Computed values

crystal & system & theory & remark & electric quadrupole coupling constant C_Q of the O-17 nucleus [MHz] \\
\hline
amorphous InGaZnO4 (cooled at 270 K/ps) & O atom (bonded to 4 Zn; 3.76 Å from the defect) at interstitial H (charge -1; as H on metal; nearest metals Zn at 1.7 Å, In at 1.8 Å, Zn at 2.9 Å, Ga at 3.2 Å and In at 3.4 Å) & LAK on r²SCAN geometries & such values missed their lab check; a learned potential made the glass; usually not the lowest form at this charge; includes a lasting rearrangement of the glass & 1.59 \\